{"formula": "B2 YAu", "case": "on the lattice of YZn", "xc": "DFT (PBEsol)", "c44 [GPa]": 41.84, "Poisson's ratio (Hill)": 0.342, "longitudinal sound speed in the polycrystalline material [km/s]": 3.799, "speed of sound (shear waves, polycrystal) [km/s]": 1.861, "Debye temperature from elastic constants [K]": 222.8}
{"formula": "β-NaS", "sg": "P63/mmc", "case": "-0.5% biaxial strain in the (0001) plane", "xc": "HSE06@PBE", "calculated energy gap [eV]": 2.34}